Calculated properties

formula  space group  case  theory  remark  lattice contribution to thermal conductivity at 300 K including boundary scattering with L$_{b}$ = 20 nm [W m-1 K-1]  lattice contribution to thermal conductivity at 300 K including boundary scattering with L$_{b}$ = 100 nm [W m-1 K-1]  lattice contribution to thermal conductivity at 300 K including boundary scattering with L$_{b}$ = 1000 nm [W m-1 K-1]
4H-CSi  P6$_{3}$mc  Al-for-Si substitution (Al$_{Si}$), 4H polytype, hexagonal (h) Si site, charge -1, no free-carrier scattering, 1e20 defects/cm³, averaged over directions  HSE06 (partly with r2SCAN force constants) + T-matrix and Boltzmann transport  the same calculation in r2SCAN missed its lab check on dopants that give free carriers; the defect's scattering is probably a little low  31.4  87.6  216